DFT results

compound & case & theory & remark & result \\
\hline
(110) surface of germanium with every outermost atom terminated by a single hydrogen atom & etch step (*Ge)(*GeH)2GeF + HF(g) → (*Ge)(*GeH)GeF2 + *GeH2 (HF breaking the Ge-Ge chain bond), 1.36 nm² cell & r2SCAN+rVV10 & - & length of the newly formed Ge–F bond in the product 1.76 Å; length of the newly formed Ge–H bond in the product 1.53 Å \\
Si0.5Ge0.5(100)-(2×1), with one H on each dimer atom & etch step (*Si)2(*SiH)GeH + F2(g) → (*Si)2GeHF + *SiHF (F2 breaking the Ge-Si dimer bond), at a site where one Ge atom starts bonded to H at 1.54, Si at 2.40, Si at 2.41, Si at 2.44 Å, 1.22 nm² cell & r2SCAN+rVV10 & one random arrangement of the alloy & length of the newly formed Ge-F bond in the product 1.77 Å; length of the newly formed Si-F bond in the product 1.60 Å \\